Formula  System  Functional  Remark  Initial-state In 1s binding-energy shift (relative to its element's mean in the defect-free film) [eV]  Initial-state In 1s binding-energy shift (relative to the same atom without the defect) [eV]
amorphous multicomponent oxide with In, Ga and Zn cations in a mole ratio of 4:1:1  In atom (bonded to 6 O; 3.81 Å from the defect) at an O vacancy (charge +2; the missing O was bonded to 3 In and 1 Zn; nearest metals In at 2.4 Å, In at 2.6 Å, Zn at 2.6 Å, In at 2.7 Å and In at 3.3 Å)  DFT (r2SCAN)  not checked against measurements; a learned potential made the glass; without the cell's charged background, about 0.2 eV higher per unit of positive charge; with the core hole its sign may differ  -0.40  -0.24
amorphous In2O3  In atom (bonded to 6 O; 2.95 Å from the defect) at interstitial H (charge +1; as a hydroxyl; nearest metals In at 2.5 Å, In at 2.6 Å, In at 2.9 Å, In at 3.1 Å and In at 3.3 Å)  DFT (r2SCAN)  not checked against measurements; a learned potential made the glass; the structure isn't a minimum in HSE06; without the cell's charged background, about 0.2 eV higher per unit of positive charge; with the core hole its sign may differ  0.15  0.09
amorphous multicomponent oxide with In, Ga and Zn cations in a mole ratio of 5:1:3  In atom (bonded to 4 O; 3.60 Å from the defect) at an O vacancy (charge 0; the missing O was bonded to 1 Ga and 2 Zn; nearest metals Ga at 1.6 Å, Zn at 1.7 Å, Zn at 1.7 Å, Zn at 3.0 Å and Zn at 3.2 Å)  DFT (r2SCAN)  not checked against measurements; a learned potential made the glass; with the core hole its sign may differ  0.35  0.04
a-InGaO (In:Ga = 3:1)  In atom (bonded to 5 O; to 6 O without the defect; 2.22 Å from the defect) at an O vacancy (charge +2; the missing O was bonded to 4 In; nearest metals In at 2.0 Å, In at 2.2 Å, In at 2.3 Å, In at 3.0 Å and Ga at 3.2 Å)  DFT (r2SCAN)  not checked against measurements; a learned potential made the glass; without the cell's charged background, about 0.2 eV higher per unit of positive charge; with the core hole its sign may differ  -0.09  0.70